Q: What does PBEsol give for the (010) surface of orthorhombic CaH2 (d_slab = 8.8 Å)?
A: The electron affinity is 1.3 eV.